At the DFT (r2SCAN) level, orthorhombic YSnSi (space group #63) shows an intensity reflection coefficient at 450 nm of 48 %, an intensity reflection coefficient at 550 nm of 52 %, an intensity reflection coefficient at 633 nm of 52 % and an intensity reflection coefficient at 650 nm of 52 %.
According to DFT (r2SCAN), tetragonal YMgGe (space group #139) has a C11 of 136 GPa, a C12 of 55.5 GPa, a C13 of 23.5 GPa, a C33 of 160 GPa, a C44 of 48.7 GPa and a C66 of 79.5 GPa.
According to r2SCAN+rVV10, SnPTe3 (space group Pc) has a C46 of -1.4 GPa.
At the DFT (r2SCAN) level, spinel Lu2CdS4 shows an electron DOS mass mde of 0.26 mₑ, an effective conduction band density of states (300 K) of 3.3e+18 cm⁻³, an energy distance from the lowest conduction band to the next of 1.16 eV, a hole effective mass of 0.96 mₑ, a valence-band density-of-states effective mass of 2.4 mₑ and a valence band effective density of states Nv at 300 K of 9.2e+19 cm⁻³.
According to r2SCAN+U, tetragonal Cs3WF8 (space group #121) has an absolute difference between majority- and minority-spin VBM energies of 2.39 eV and an opposite-spin CBM relative to the overall CBM of 0.20 eV.
At the DFT (r2SCAN) level, tetragonal HfCoPt6 (space group #123) shows a μ_Co of 2.40 μB.
According to DFT (r2SCAN), tetragonal Ta2Mn5AlB2 (space group #127) has an average QTAIM atomic volume of Ta of 13.7 Å3, an average QTAIM atomic volume of Mn of 12.2 Å3, an average QTAIM atomic volume of Al of 9.4 Å3 and an average QTAIM atomic volume of B of 9.4 Å3.
According to DFT (r2SCAN), monoclinic Mg5Ag2Ga2 (space group #12) has an average QTAIM atomic volume of Mg of 7.7 Å3, an average QTAIM atomic volume of Ag of 36.4 Å3 and an average QTAIM atomic volume of Ga of 31.3 Å3.
According to DFT (r2SCAN), monoclinic LaNi9Si3 (space group #12) has a Drude plasma frequency of 2.55 eV, an rms electron group velocity at EF of 2.25 ×10⁵ m/s, a product of resistivity and mean free path of 19.1 ×10⁻¹⁶ Ω m², a lowest Drude plasma frequency of 2.25 eV, a max. plasma freq. of 2.70 eV and a resistivity–mean free path product along the best axis of 16.5 ×10⁻¹⁶ Ω m².
According to hybrid DFT (HSE06), Ra2UHfO6 (space group Fm-3m) has a computed Eg (direct) of 2.67 eV.
At the DFT (r2SCAN) level, Mo2AlC MAX phase (space group P63/mmc) shows an electronic DOS at the Fermi energy of 0.43 per eV per atom.
According to r2SCAN+rVV10, triclinic C12H19N3O2 (space group #2) has a C24 of 0.4 GPa, a C25 of -1.2 GPa, a C26 of -1.5 GPa, a C34 of 6.1 GPa, a C35 of -5.3 GPa and a C36 of -1.3 GPa.
According to r2SCAN+rVV10, hexagonal Na3Ba3BiAs2 (space group #189) has a C11 of 55.3 GPa, a C12 of 15.4 GPa, a C13 of 19.5 GPa, a C33 of 70.1 GPa and a C44 of 26.7 GPa.
At the DFT (r2SCAN) level, tetragonal Sc2RuPt (space group #123) shows a wavelength of the dip in R(λ) of 430 nm and a reflectance R(λ_dip) of 38 %.
According to r2SCAN shifted to the HSE06 gap, monoclinic AuAlS2 (space group #15) has a computed absorption threshold measured from the band-gap energy of 0.58 eV, a threshold energy for direct absorption of 10 per micrometer of 3.05 eV, a direct optical absorption coefficient α at λ = 589 nm of 1.3 per μm and a η_max of an ideal 0.5 μm thick solar cell (direct transitions only) of 13.5 %.
At the r2SCAN+U level, orthorhombic thulium orthoferrite shows a nearest-neighbour Fe–O distance of 2.00 angstrom and a nearest-neighbour Tm–O distance of 2.18 angstrom.